Formula  Symmetry  System  Theory  Band gap by G0W0 from r2SCAN+U [eV]  Least direct gap within one spin by G0W0 from r2SCAN+U [eV]  Splitting of the conduction edge between the spins by G0W0 from r2SCAN+U [eV]  Splitting of the valence edge between the spins by G0W0 from r2SCAN+U [eV]
orthorhombic Al2VO5  #63  start: r²SCAN+U  G₀W₀@r2SCAN+U  1.91  1.92  0.72  2.29